Calculated properties

Within HSE, the (11-20) surface of InGa3N2As2 in P3m1 (9.1 Å film) is found to have an ionisation energy of 4.82 eV.
A neutral Zn-on-Hg antisite (site 1 of 2) in monoclinic ordered Mg0.2Hg0.4Zn0.4Te in Cm (supercell size: 30 atoms, reference: pure elements) was studied in DFT-LDA (remark: doubtful: it includes the strain energy of another functional's geometry), where its formation enthalpy equals -0.39 eV.
Within HSE, the (11-20) surface of rhombohedral PdRh2Ru in R-3m (film thickness 6.7 Å) is found to have a calculated bandgap of 0.00 eV.
Within r²SCAN, the (10-10) surface of Cs5CuBi2 in R-3m (9.3 Å film) is found to have a surface energy σ of 0.28 J/m2.
Within vdW-DF2, orthorhombic MgBeGe2N4 in Ama2 (remark: doubtful: it includes the strain energy of another functional's geometry) is found to have an enthalpy of formation of -0.44 eV atom⁻¹.
Within r²SCAN, MoP2 in P21 is found to have a mean atomic volume of 14.8 Å3/atom.
orthorhombic ordered In0.5GaSc0.5YN3 in Amm2 was studied in PET-OMat-S (machine-learned potential), where its mean atomic volume equals 14.5 Å3/atom.
Within HSE, the (110) surface of tetragonal Fe5Ta4Sc in P4/mmm (film thickness 6.4 Å) is found to have a calculated bandgap of 0.00 eV.
Within HSE, a neutral As-on-Ga antisite (site 4 of 4) in Ga4Al3P2As5 in Cm (42-atom cell, from the pure elements) is found to have a formation enthalpy of 2.55 eV.
RbLi2YCl6 in R-3 was studied in r²SCAN+rVV10 (remark: doubtful), where its electron effective mass m* equals 2.14 m0.
Within GGA-PBEsol, InPO4 in I-4 is found to have an electron effective mass m* of 0.62 m0.
Within WC, a neutral vacant K site in cubic ordered Rb0.75K0.25H in Pm-3m (32-atom supercell) (remark: doubtful: the moment doesn't fit the electron count, so bands are partly filled on this k-mesh) is found to have a net magnetic moment of the simulation cell (spin only) of 0.891 μ_B and a max. atomic spin moment ms of 0.067 μ_B.